DFT results

Formula & Symmetry & Case & Functional & EA [eV] \\
\hline
ordered Hg₀.₆Zn₀.₄Te(100) surface & Imm2 & film 6.7 angstroms in thickness & r2SCAN meta-GGA & 3.85 \\